Within r²SCAN, BaCu6P2 (P4/mmm, no. 123) is found to have a resistivity times mean free path along worst axis of 24.6 ×10⁻¹⁶ Ω m².